DFT results

Crystal & Case & Method & Remark & Result \\
\hline
Hf0.5Zr0.5O2/SiO2 on Si(001) & Si atom (bonded to 4 O at 1.60 to 1.68 Å; 2.6 Å into the amorphous SiO2 from the SiO2/Hf0.5Zr0.5O2 interface nearest the channel's lower face) in a stack & PBEsol ΔSCF on HSE06 geometries & atoms' shifts narrowly missed their lab check; one small model of the interface; the frozen core made Si's shifts 12% too large in test molecules; includes this model's interface dipole & core-level shift (CLS) of Si 2p from its mean binding energy at interior sites of the silicon layer 4.26 eV; initial-state contribution to the Si 2p core-level shift relative to the mean line inside the Si 2.28 eV; core-hole screening contribution to the Si 2p shift with respect to the average line inside the elemental silicon 1.98 eV \\
Si(100)-(2×1) passivated with one H per dimer atom (two per dimer) & etch step (*Si)2(*SiH)SiH + HF(g) + H2O(g) → (*Si)2SiHF + *SiH2 + H2O(g) (HF breaking the Si-Si dimer bond, with H2O as the proton's relay), A = 1.18 nm² per surface cell & RPBE//r2SCAN+rVV10 & r2SCAN+rVV10 missed its lab check on barriers & E(TS) − E(adsorbed state) 1.56 eV; saddle-point energy relative to the separated reactants 1.35 eV; reverse reaction barrier with the products still adsorbed 2.04 eV \\